Computed values

compound	space group	system	functional	third-order force as a percentage of the second-order force for classical thermal displacements	percentage contribution of four-phonon processes to the scattering of heat-carrying phonons	percentage contribution of tunneling to thermal conductivity
PtSe	P42/mmc	at 600 K	r²SCAN	20	16	1
GaSbO4	I41md	at 600 K	r²SCAN	17	6	6
MgNiSi2O6	C2/c	at 600 K	r²SCAN+U	19	10	13
monoclinic americium(II) iodide	P2₁/c	at 300 K	r²SCAN+rVV10	24	9	15
ZnCN2	I-42d	at 600 K	r²SCAN	23	46	25
In2GeTe	I-42d	at 600 K	r²SCAN+rVV10	28	33	6
hexagonal Dy₃NiGaSe₇	P6₃	at 300 K	r²SCAN	18	6	18
rhombohedral NiGaF₆	R3̄	at 600 K	r²SCAN+U	26	14	12
trigonal Rb₂Al₂Sb₂O₇	P3̄m1	at 300 K	r²SCAN	17	15	7
orthorhombic SrEr₂S₄	Pnma	at 300 K	r²SCAN	18	7	7
SrZnMnF6	P312	at 300 K	r²SCAN+U	25	13	14
Rb2Pd3S4	Fddd	at 300 K	r²SCAN	21	18	6
trigonal SrSbAsO₆	P312	at 300 K	r²SCAN	12	5	2
orthorhombic calcium fluoride	-	at 300 K	r²SCAN	17	16	23
monoclinic InGa₂N₃	Cc	at 300 K	r²SCAN	15	4	0.00
RbTbCdTe3	Cmcm	at 300 K	r²SCAN+rVV10	22	15	8
tetragonal CeTeCl	P4/nmm	at 300 K	r²SCAN+rVV10	16	8	3
cubic tin(IV) selenide	Fd3̄m	at 300 K	r²SCAN+rVV10	18	5	6
CdSbS2Br	C2/m	at 300 K	r²SCAN+rVV10	19	14	22
triclinic Sr₄HfZr₃O₁₂	P1̄	at 600 K	r²SCAN	20	17	36
monoclinic K₃NaTh₂O₆	C2/c	at 300 K	r²SCAN	17	14	18
MnSnTe2	R-3m	at 300 K	r²SCAN+rVV10	28	19	11
triclinic ZnAl₂Te₂Se₂	P1	at 300 K	r²SCAN+rVV10	18	7	0.00
monoclinic lanthanum orthoantimonate	C2/c	at 300 K	r²SCAN	14	4	4